Computed values

Task: estimate the HSE06-D3(BJ)//r2SCAN+rVV10 with a ωB97M-V cluster correction result for the reaction Si-H* + CoCp(CO)2 → Si-Co(CO)2* + CpH (ligand exchange on a hydrogen-ended surface) on Si(100)-2×1 with both atoms of every dimer capped by a single H (1.18 nm² cell) (remark: not checked against measurements).
Answer: binding energy before reaction (negative if bound) -0.47 eV, reaction energy with both reactants and products at infinite separation 0.64 eV, ΔE_rxn from the separated reactants to the adsorbed products, prior to desorption -0.47 eV and desorption energy of the gaseous product 1.11 eV

Task: estimate the RPBE//r2SCAN+rVV10 result for the reaction O-Ni(C5H5)* + H2O → O-Ni(OH)* + CpH (co-reactant's ligand exchange; following O-H* + NiCp2 → O-Ni(C5H5)* + CpH; the grafted Ni is bonded to one O of the surface) on α-cristobalite SiO2(101) with 4.9 Q3 silanols (single Si-OH) per nm² (1.63 nm² cell) (remark: not checked against measurements).
Answer: binding energy before reaction (negative if bound) -0.21 eV, reaction energy with both reactants and products at infinite separation 0.73 eV, ΔE_rxn from the separated reactants to the adsorbed products, prior to desorption 0.84 eV and desorption energy of the gaseous product -0.11 eV